Computed values

Q: What does HSE06-D3(BJ)//r2SCAN+rVV10 give for the reaction SiH3Cl → SiH3* + Cl* on SiO₂ (amorphous, dried, strained exposed Si, 1.4 free OH/nm²) (1.45 nm² surface unit cell) (remark: r2SCAN+rVV10 missed its lab check on barriers; one patch of a glass that a learned potential made; the slab has a lower form)?
A: The activation barrier (from the adsorbed state) is 0.61 eV and the transition-state energy (relative to the separated reactants) is 0.06 eV.